Simulation summary

| Crystal | Case | Theory | Remark | net number of Ru atoms deposited per unit area per cycle at 300 °C [atoms/nm²] |
|---|---|---|---|---|
| thermal ALD growth of Ru on Ru(0001) with Ru(C$_6$H$_6$)(η⁴-TMM) in the first half-cycle and O$_3$ in the second | doses: 10 Pa for 2 s then 100 Pa for 10 s, with 5 s purges, tmm: trimethylenemethane | a mean-field microkinetic model on r²SCAN+rVV10//rev-vdW-DF2 (worse than guessing on published processes) | this model missed its lab check; the model has no sink for the precursor's carbon, so any that stays limits growth; self-limited growth, with solid RuO2 favoured | 3.4 |